First-principles data

- LaSc3Co4Ge2Si2 [I4mm], -3% biaxial strain in the (001) plane: r2SCAN strain along the (001) plane normal 3.800 %
- CaRuCuSi2 [I-4m2], -0.5% biaxial strain in the (001) plane: r2SCAN strain along the (001) plane normal 0.486 %
- SrZrSb (strontium zirconium antimonide) [I4/mmm], +1.2% biaxial strain in the (001) plane: r2SCAN strain along the (001) plane normal -1.016 %
- MnGaGe (manganese gallium germanide) [P4/nmm], +2.4% biaxial strain in the (001) plane: PBEsol strain along the (001) plane normal -1.356 %
- Ti2Pt2InSb (titanium platinum indium antimonide) [I-42d], -1.2% biaxial strain in the (001) plane: HSE06 strain along the (001) plane normal 1.333 %
- Zr5TaSi4 (zirconium tantalum silicide) [P4/m], -1.2% biaxial strain in the (001) plane: r2SCAN strain along the (001) plane normal 1.007 %
- Y4Ag3Zn intermetallic [P4/mmm], -2% biaxial strain in the (001) plane: r2SCAN strain along the (001) plane normal 2.373 %
- ordered Sn0.5Ge1.5Pb3 [I-4m2], +3% biaxial strain in the (001) plane: r2SCAN strain along the (001) plane normal -3.663 %